Calculated properties

DFT (PBE) run on ZrO2 [Pbcn, no. 60] finished: static dielectric constant κ = 29.2 [measured: ZrO2 (phase not stated): static permittivity 25 (gate dielectric)]